DFT results

According to r2SCAN+U, MnCeRb₂O₄ (P2/m) has a net magnetic moment of 0.00 μB per atom.
According to r2SCAN+U, V₁₆Mg₃BiO₃₆ (P1) (remark: the magnetic order is undecided) has a net magnetic moment of 0.23 μB per atom.
According to r2SCAN+rVV10, Cu₁₅MnLa₁₆Sb₃₂ (I4̄2m) (remark: the magnetic order is undecided) has a net magnetic moment of 0.00 μB per atom.
At the r2SCANh level, Zn₂₃Mg₁₂SrO₃₆ (Cm) shows a net magnetic moment of 0.00 μB per atom.